Simulation summary

Calculations on C2H7BaO8P in P21/c with r2SCAN+rVV10 yield a gap slope with pressure of -14.7 meV/GPa, a calculated gap slope with log volume of 0.43 eV and a hydrostatic bulk modulus of 29.5 GPa. With r2SCAN, we obtain for Bi$_{3}$O$_{5}$ in P-1, triclinic a gap slope with pressure of 23.9 meV/GPa, a calculated gap slope with log volume of -1.59 eV and a hydrostatic bulk modulus of 66.6 GPa. Calculations on Na₃BiO(OH)₄·2H₂O in P1̄ with r2SCAN+rVV10 yield a gap slope with pressure of 59.8 meV/GPa, a calculated gap slope with log volume of -1.95 eV, a calculated least direct gap slope with log volume of -2.03 eV and a hydrostatic bulk modulus of 32.6 GPa. With r2SCAN, we obtain for strontium hexahydroxocuprate(II) in #14 a gap slope with pressure of -0.2 meV/GPa, a calculated gap slope with log volume of 0.01 eV, a calculated least direct gap slope with log volume of 0.06 eV, a log moment slope with log volume of 0.07 and a hydrostatic bulk modulus of 62.8 GPa. With r2SCAN+rVV10, we obtain for GaSn$_{4}$Sb$_{5}$ in R3m, rhombohedral a gap slope with pressure of -303 meV/GPa, a calculated gap slope with log volume of 5.32 eV, a calculated least direct gap slope with log volume of 1.16 eV and a hydrostatic bulk modulus of 17.6 GPa. With r2SCAN+U, we obtain for BaBi$_{3}$Fe$_{3}$TiO$_{12}$ in R3, rhombohedral a gap slope with pressure of -12.3 meV/GPa, a calculated gap slope with log volume of 1.26 eV, a log moment slope with log volume of 0.12 and a hydrostatic bulk modulus of 103 GPa. With r2SCAN, we obtain for GaPO3Se in P1 a gap slope with pressure of 37.6 meV/GPa, a calculated gap slope with log volume of -1.01 eV, a calculated least direct gap slope with log volume of -2.39 eV and a hydrostatic bulk modulus of 27.0 GPa. With r2SCAN, we obtain for Nb$_{2}$O$_{2}$(Se$_{2}$O$_{5}$)(SeO$_{3}$)$_{2}$ in Pc, monoclinic a gap slope with pressure of -15.3 meV/GPa, a calculated gap slope with log volume of 0.53 eV, a calculated least direct gap slope with log volume of 0.38 eV and a hydrostatic bulk modulus of 34.8 GPa.